crystal	symmetry	system	functional	remark	result
HfGeTe	P4/nmm	(100) surface, 9.6 Å slab	SOGGA	-	average DOS within approximately ±0.2 eV of the Fermi level 0.323 states/eV per atom
BiNa2Cs	R-3m	point defect Ar_i^0, 32-atom supercell, elemental reference states	r2SCAN+D4	-	defect formation enthalpy ΔHf 0.5 eV
GaMoO4	I41md	point defect Mo_Ga^0, 36-atom supercell, elemental reference states	r2SCAN+D3(BJ)	doubtful: it includes the strain energy of another functional's geometry	defect formation enthalpy ΔHf 0.3 eV
NpNa3O4	Fmmm	-	PBEsol+U+D4	-	maximum site-projected spin moment 1.835 μ_B